DFT results

Compound	Space group	Case	Method	Result
CaNPt	P4_2/mmc	-	DFT-PBEsol	near-Fermi-level density of states (DOS, window half-width ≈ 0.2 eV) 0.289 states/eV per atom; arithmetic mean of the Voigt and Reuss shear moduli 52.03 GPa; Young's modulus (Voigt–Reuss–Hill average) 136.1 GPa; elastic stiffness constant C11 359.4 GPa; elastic stiffness constant C12 97.87 GPa; elastic stiffness constant C13 49.92 GPa
dreyerite (BiO4V)	-	+1.2% biaxial strain in the (001) plane	DFT (r2SCAN)	strain perpendicular to the (001) plane -0.729 %
AsSe2	R-3m	on the lattice of SbSe2	HSE12s	computed band gap E_g 0.00 eV
Al2CuNi3	P3m1	-	DFT (r2SCAN)	computed band gap E_g 0.00 eV